Computed values

| Compound | Symmetry | System | Functional | Remark | Result |
|---|---|---|---|---|---|
| tetragonal MnGaSi | I4/mmm | - | HSE06 hybrid DFT | - | calculated band gap 0.0 eV |
| trigonal InAl3N2P2 | P3m1 | point defect Ga_Al (site 2 of 3), 1-in-12 replacement | r2SCAN meta-GGA | - | ΔE_sub 1.1 eV |
| rhombohedral Mg2LaNi9 | R-3m | neutral point defect V_Mg, supercell of 36 atoms | HISS | doubtful: the cells may be in different spin or electronic states, so their differences needn't come from the stated change | D(E) averaged from about 0.4 eV below to about 0.4 eV above E_F 0.225 states/eV per atom; spin polarization near the Fermi level 5.23 %; net spin magnetic moment per cell 12.99 μ_B; largest local spin magnetic moment μ_spin 0.899 μ_B |
| rhombohedral CdAt2 | R-3m | two-dimensional (2D) nanosheet, 1-layer | r2SCAN+rVV10 | - | cleaving energy 0.2 J/m2 |